Computed values

Crystal & Symmetry & Case & Functional & Remark & Lowest Γ-point phonon frequency excluding acoustic modes (imaginary reported as negative) [cm-1] \\
\hline
O3-NaCoO2 & R-3m & +0.5% uniaxial strain along [1-100] & PBEsol & - & 196.9 \\
tetragonal CaTaNbCo$_3$ & I4/mmm, #139 & - & PET-OMat-S (machine-learned potential) & - & 68.10 \\
β-Mn$_2$V$_2$O$_7$ & - & -1.6% biaxial strain in the (001) plane & HSE06 & - & 79.58 \\
CsInTlBi & R3m & - & MACE-MPA-0 (machine-learned potential) & - & 37.46 \\
monoclinic WMo$_6$ & C2/m, #12 & - & PET-OMat-S (machine-learned potential) & - & 108.7 \\
cubic La$_3$RuPb & Pm$\bar{3}$m, #221 & - & PET-OMAD-S (machine-learned potential) & - & -49.38 \\
PbRaLi$_2$Se$_4$ & No. 121 & - & PET-MAD-S 1.6 (machine-learned potential) & - & 52.55 \\
rhombohedral Au$_2$SbSe & R$\bar{3}$m, #166 & - & PBEsol & - & 39.58 \\
tetragonal FePdMn$_2$N & P4/mmm, #123 & - & MACE-MPA-0 (machine-learned potential) & - & 135.4 \\
Cd3Hg2SeTe4 & R3m & - & Stillinger-Weber (force field) & - & 25.97 \\
trigonal SrCd$_2$As$_2$ & P$\bar{3}$m1, #164 & +1.6% uniaxial strain along [0001], other dimensions held & LDA & - & 60.83 \\
monoclinic C$_4$Te$_6$ & P2$_1$/c, #14 & at 8 GPa & rVV10 & - & 32.35 \\
monoclinic C$_7$H$_9$N & C2/c, #15 & at 6 GPa & HSE06+D3 & - & 65.26 \\
MgMnSi & P4/nmm & - & r²SCAN & doubtful & 183.0 \\
monoclinic NaAl$_2$S$_3$I & Cm, #8 & - & PET-OMat-S (machine-learned potential) & - & 37.45 \\
hexagonal SrSi$_4$O$_9$ & P$\bar{6}$c2, #188 & - & rigid-ion Morse (force field) & - & 77.09 \\